1. Li5VP3 (space group #44): r²SCAN heat of formation -0.8 eV/atom
2. MgTi2Au (space group #131): r²SCAN heat of formation -0.3 eV/atom
3. CuSe (space group #164): r2SCAN+rVV10 heat of formation -0.2 eV/atom [measured: CuSe (α, P63/mmc): formation enthalpy = -39.5 kJ/mol (298.15 K, direct synthesis calorimetry)]
4. Mg3MoN4 (space group #187): r²SCAN heat of formation -0.6 eV/atom
5. CaYF5 (space group #14): r2SCAN+U heat of formation -4.4 eV/atom
6. Ca2Ag(PO4)2 (space group #2): r²SCAN heat of formation -2.5 eV/atom
7. Cu2Cd2O5 (space group #13): r²SCAN heat of formation -1.0 eV/atom
8. Ti2GeO5 (space group P-3): r2SCAN+U heat of formation -2.7 eV/atom
9. ZrSn2S4 (space group #12): r2SCAN+rVV10 heat of formation -1.0 eV/atom
10. CuCo2Se3 (space group #164): r2SCAN+rVV10 heat of formation -0.2 eV/atom
11. Nb8C (space group P21): r²SCAN heat of formation -0.2 eV/atom
12. Ni2Fe2O3(TeO3)2 (space group #150): r2SCAN+U+rVV10 heat of formation -1.3 eV/atom
13. Be3N2 (space group #36): r2SCANh heat of formation -1.0 eV/atom [measured: Be3N2 (α, Ia-3): formation enthalpy = -588.3 kJ/mol (single crystal, 298.15 K, reaction calorimetry)]
14. MnSi2Bi (space group #10): r2SCAN+rVV10 heat of formation -0.1 eV/atom
15. Ru2O2(SO4) (space group #13): r2SCAN+rVV10 heat of formation -1.0 eV/atom
16. Fe2NbSb (space group P4/mmm): r2SCAN+rVV10 heat of formation 0.1 eV/atom
17. FePtSi2 (space group #26): r²SCAN heat of formation -0.5 eV/atom
18. Zn3Bi (space group #147): r2SCAN+rVV10 heat of formation 0.0 eV/atom
19. SrTiO (space group #51): r²SCAN heat of formation -1.9 eV/atom
20. K2O (space group #136): r²SCAN heat of formation -1.1 eV/atom [measured: K2O (crIII): formation enthalpy = -361.7 kJ/mol (298.15 K)]
21. Ta2WO7 (space group #12): r2SCAN+rVV10 heat of formation -2.8 eV/atom
22. LiBH4 (space group #84): r²SCAN heat of formation -0.4 eV/atom [measured: LiBH4 (Pnma): formation enthalpy = -45.6 kcal/mol (298 K)]
23. CuAuGeSe3 (space group #33): r2SCAN+rVV10 heat of formation -0.2 eV/atom
24. TaNi4CuZn2Al2 (space group #166): r²SCAN heat of formation -0.4 eV/atom
25. SrAl2S4 (space group #82): r²SCAN heat of formation -1.6 eV/atom
26. Be2InSi2N5 (space group #33): r²SCAN heat of formation -1.0 eV/atom
27. LaNi3Au2 (space group #191): GGA-PBEsol heat of formation -0.3 eV/atom
28. TeS2 (space group #144), spin polarization neglected: r2SCAN+rVV10 heat of formation 0.1 eV/atom
29. YBiIrSe5 (space group #12): r2SCAN+rVV10 heat of formation -0.8 eV/atom
30. SrCaAgF5 (space group #166): r²SCAN heat of formation -3.4 eV/atom
31. TlAgF4 (space group #88): r²SCAN heat of formation -1.7 eV/atom
32. Ta2O5(CO2) (space group #2): r2SCAN+rVV10 heat of formation -2.6 eV/atom